Computed values

1. SnIrO4 (Cmmm), (100) surface: r2SCAN surface energy 1.19 J m-2
2. Y2Cl3 (C2/m), (20-1) surface: r2SCAN valence band maximum below the vacuum level 3.75 eV